Simulation summary

DFT-HSE06 gives substitutional Sn on an Ga site with added H near the amorphous SiO₂/amorphous InGaZnO₄ interface (2.6 Å from interface 1 on the amorphous InGaZnO₄ side) (remark: one site in one model; not checked against measurements) an E_b (positive if bound) vs. interstitial H 6.0 Å into amorphous InGaZnO₄, E_F at the valence band maximum of amorphous InGaZnO₄ of -0.34 eV, a binding energy relative to interstitial H 6.0 Å into amorphous InGaZnO₄, bound positive, midgap Fermi level of amorphous InGaZnO₄ of -0.34 eV and an E_b (positive if bound) vs. interstitial H 6.0 Å into amorphous InGaZnO₄, E_F at the conduction band minimum of amorphous InGaZnO₄ of -0.34 eV.